Simulation summary

crystal; space group; system; functional; remark; substitution energy [eV]
rhombohedral CSi7; R3; As_Si defect (site 3 of 3), 1 out of 28; SevenNet-l3i5 (machine-learned potential); -; 0.0
Th2N2BrCl; P21/m; Se substituting for Br, 1 in 4; DFT (r2SCAN); -; 2.2
Bi2Sb2S3Se3; Cm; Cl substituting for Se (site 1 of 3), 1 in 9; PET-OMAD-S+D3(BJ) (machine-learned potential); -; -0.5
hexagonal TaWS2Se2; P-6m2; In_Ta defect, 1 out of 4; PET-MAD-S 1.6 (machine-learned potential); doubtful: it includes the strain energy of another functional's geometry; 3.5
ZrSiC2; R3m; As substituting for C (next to 1 Si), under +3.6% of biaxial strain in the (0001) plane (on the ordered crystal's own axes), 1 in 14; DFT-PBEsol; -; 1.4
trigonal Ta2W2CN3; P3m1; P_N defect (next to 6 W), 1 out of 12; DFT (r2SCAN); -; 1.5
monoclinic WMo2S6; Cm; Fe_Mo defect (site 2 of 2), 1 out of 6; DFT (LDA); doubtful: it includes the strain energy of another functional's geometry; 3.1
tetragonal BaO2; I4/mmm; Sr_Ba defect, 1 out of 8; DFT-PBE; -; 0.2
monoclinic Ba2LaNbO6; C2/m; F_O defect (3-fold site), 1 out of 18; SevenNet-l3i5 (machine-learned potential); -; -0.8
tetragonal LaRuSi; P4/nmm; Cu_Ru defect, 1 out of 8; DFT-PBE; doubtful: it includes the strain energy of another functional's geometry; 1.0
orthorhombic Ti2PtPdSi2; Pmn21; As_Si defect (next to 1 Pd, 3 Pt and 5 Ti), 1 out of 8; PET-OMat-S+D3(BJ) (machine-learned potential); -; 0.6
monoclinic ordered Zr0.25Ti0.75Si; Pm; Sc_Zr defect, 1 in every 4, with -2.4% equibiaxial strain parallel to (100) in the ordered crystal's frame; r2SCAN+D3(BJ); doubtful: it includes the strain energy of another functional's geometry; 0.3
trigonal TiV3Al2C2; P3m1; Ge_Al defect (next to 6 Al and 6 V), 1 out of 8; DFT (r2SCAN); -; 0.2
rhombohedral ordered Li3Cd0.5Zn0.5; R-3m; Cu_Li defect (next to 1 Cd, 10 Li and 3 Zn), 1 out of 24; LAK; doubtful: it includes the strain energy of another functional's geometry; 0.1
rhombohedral WSiC2; R3m; Al_Si defect, 1 out of 7; DFT (LDA); doubtful: it includes the strain energy of another functional's geometry; 0.1
orthorhombic ordered Hf0.25Zr0.75O2; Pmm2; Bi_Zr defect (site 2 of 2), 1 out of 6; DFT-PBE; doubtful: it includes the strain energy of another functional's geometry; 8.1